1. Li10Sc3TeBr17 (P1): DFT-r2SCAN energy of formation -1.8 eV/atom
2. thallium mercury bromide TlHgBr$_3$ (#62): r2SCAN+rVV10 (remark: without LO-TO splitting) top optical phonon 198 cm-1
3. cadmium gallium telluride CdGa$_2$Te$_4$ (#111): r2SCAN+rVV10 net moment 0.0 μB/atom
4. lanthanum zirconium fluoride LaZrF$_7$ (#4): at 0 K, r2SCAN largest clamped Pockels coefficient r 0.51 pm/V, clamped n³r in the best direction 1.7 pm/V, largest clamped n³r over the permittivity along the field 0.20 pm/V
5. InSbSi2Te6 (R3): r2SCAN+rVV10 density-of-states mass of the electrons 1.13 mₑ, electron mass in the lightest direction 0.26 mₑ, electron mass in the heaviest direction 0.88 mₑ, electrons' distance to the next band at their edge 1.16 eV, density-of-states mass of the holes 2.90 mₑ, hole mass in the lightest direction 0.64 mₑ
6. lanthanum thorium tantalum oxide LaThTaO$_6$ (#150): DD-r2SCANH with spin-orbit coupling theoretical band gap 6.7 eV
7. C15b ZrCu$_5$: DFT-r2SCAN mean absorption of a small sphere in water from 700 to 1350 nm 4.2 μm² per μm³, mean absorption of a small sphere in water from 400 to 700 nm 16.3 μm² per μm³
8. intermetallic Zr$_5$NiIn$_2$ (#140): r2SCAN+rVV10 volume 21 Å³/atom
9. BaNbSbO$_6$ (#7): DFT-r2SCAN electronic permittivity by r2SCAN 4.43
10. double perovskite Ba$_2$InTaO$_6$: r2SCAN, averaged at 300 K mean hole mass 2.14 mₑ
11. ZrTaB$_2$N (#160): DFT-r2SCAN density 9.93 g/cm³, energy above competing phases 125 meV/atom, cohesive energy 7.31 eV/atom, states at Fermi level 0.18 per eV per atom
12. GaSnO(BO$_3$) (#26): r2SCAN+rVV10 theoretical least direct gap 3.21 eV
13. spinel CdGa$_2$O$_4$: a calculation of effective masses (r2SCAN on HSE06's structure, without spin-orbit coupling) distance from the holes' edge to the other spin's 0.00 eV
14. CsGaGe2O6 (C222_1): DFT-r2SCAN volume 18 Å³/atom
15. francium rubidium tin fluoride FrRb$_2$SnF$_7$ (#127), element: Rb: r2SCAN, harmonic lowest optical phonon at Γ (negative if imaginary) by r2SCAN 29 cm⁻¹, highest phonon at Γ without the LO shift by r2SCAN 572 cm⁻¹, lowest phonon among the waves that double the cell (negative if imaginary) by r2SCAN -13 cm⁻¹, most imaginary phonon (negative, or 0 if there is none) by r2SCAN -13 cm⁻¹, top of the phonon spectrum by r2SCAN 585 cm⁻¹
16. strontium copper germanide SrCuGe$_3$ (#107): DFT-r2SCAN net moment 0.0 μB/atom
17. strontium magnesium tungsten oxide Sr$_2$MgWO$_6$ (#87): DFT-r2SCAN mean electron mass 1.31 m_e
18. silver tin chloride AgSnCl$_3$ (#161): r2SCAN+rVV10 energy of formation -1.0 eV/atom
19. beta-HfNBr: DFT-r2SCAN hole mass in the heaviest direction 1.85 mₑ, holes' distance to the next band at their edge 0.83 eV, electrons' least distance to the next band, among the states near their edge 1.24 eV, holes' least distance to the next band, among the states near their edge 0.70 eV, limited density-of-states mass of the electrons in r2SCAN 1.19 mₑ
20. PdIBr (#14), gap: HSE06, wavelength: 589, thickness: 500: r2SCAN with independent particles and HSE06's gap, where absorption reaches 1 per μm photon energy at which absorption reaches 1 per μm 1.47 eV
21. MgNH (#129): rev-vdW-DF2 theoretical band gap 1.9 eV
22. copper gold sulfide CuAuS (#67): DFT-r2SCAN (remark: without LO-TO splitting) top optical phonon 451 cm-1
23. Zr2GeSiTe2 (P-4m2): r2SCAN+rVV10 energy of formation -0.9 eV/atom
24. titanium niobium sulfide TiNbS$_4$ (#10): DFT-r2SCAN net moment 0.0 μB/atom
25. Cu3VTe3S (R3m): the Wannier-Mott model (on r2SCAN's masses and permittivity) radius of the exciton by the Wannier-Mott model 10.2 Å, binding energy of the exciton by the Wannier-Mott model 0.074 eV
26. Ruddlesden-Popper Ba$_2$PbO$_4$ (#139): DD-RSH-CAM with spin-orbit coupling theoretical excess of the least direct gap over the band gap by DD-RSH-CAM 0.84 eV
27. tantalum ruthenium phosphide Ta$_4$RuP (#124): DFT-PBEsol logarithmic mean energy of the phonons that couple 11.0 meV, London penetration depth without defects 116 nm, coherence length without defects 6 nm, spread of the superconducting gap over the Fermi surface 34 %, product of λ and the phonons' mean square energy 331 meV²
28. intermetallic PdCuZn$_2$ (#225), wavelength: 633, thickness: 10: PBE, from the optical spectrum plasma energy of the free electrons 8.80 eV
29. H$_2$Si$_2$O (#59): r2SCAN+rVV10 volume 15 Å³/atom
30. Sb$_2$SI (#166): rev-vdW-DF2 volume 31 Å³/atom
31. intermetallic Li$_2$AgPb (#225): linear response in PBEsol electron-phonon coupling λ 0.73
32. zircon-type ScPO4 (I41/amd): DFT-r2SCAN mean linear thermal expansion at 300 K in the full quasi-harmonic approximation by r2SCAN 5.9 10⁻⁶/K, share of the positive part of the expansion at 300 K that modes with a negative Grüneisen parameter cancel, by r2SCAN 0.0 %, mismatch between 5 × 10⁻⁶/K and the mean linear thermal expansion from 300 to 1000 K by r2SCAN 2.1 10⁻⁶/K; vs experiment: linear thermal expansion coefficient = 5.5 10⁻⁶/K (zircon, 293 to 1473 K, average over axes, high-temperature XRD)